Simulation summary

Within PBEsol, YAu<sub>2</sub>Si<sub>2</sub> (I4/mmm) (geometry optimized at the r²SCAN level) is found to have a mean Fermi velocity v<sub>F</sub> of 8.47 ×10⁵ m/s. Within PBEsol, Mg<sub>2</sub>Ni<sub>3</sub>P (R-3m) (geometry optimized at the r²SCAN level) is found to have a mean Fermi velocity v<sub>F</sub> of 5.14 ×10⁵ m/s. SrPd<sub>2</sub>Bi<sub>2</sub> (P2<sub>1</sub>/m) (geometry optimized at the r²SCAN level, axis convention b < a < c) was studied in PBEsol (remark: without dispersion, so weakly bound layers or chains may lie too far apart), where its mean Fermi velocity v<sub>F</sub> equals 5.84 ×10⁵ m/s. Within r2SCAN, YRhB4 (Pbam) (r2SCAN structure, axes c < a < b) is found to have a mean Fermi velocity v<sub>F</sub> of 4.00 ×10⁵ m/s. Within r2SCAN, V<sub>3</sub>CP (Cmcm) (structure optimized with r2SCAN, axes chosen so that b > c > a) is found to have a mean Fermi velocity v<sub>F</sub> of 3.15 ×10⁵ m/s. Within LAK, SrPdSn<sub>3</sub> (I4mm) (geometry optimized at the r²SCAN level) is found to have a mean Fermi velocity v<sub>F</sub> of 8.59 ×10⁵ m/s. Within r2SCAN + SOC, HfRuGe (P-62m) (geometry optimized at the r²SCAN level) is found to have a mean Fermi velocity v<sub>F</sub> of 5.38 ×10⁵ m/s. CsCl-type YTl (Pm-3m) (r2SCAN structure) was studied in r2SCAN + SOC, where its mean Fermi velocity v<sub>F</sub> equals 6.66 ×10⁵ m/s.